Calculated properties

Task: estimate the r2SCAN+rVV10 result for CuBC4N4 in P-43m.
Answer: energy of the self-trapped hole level above the valence band maximum 0.85 eV and self-trapped hole (STH) binding energy 0.309 eV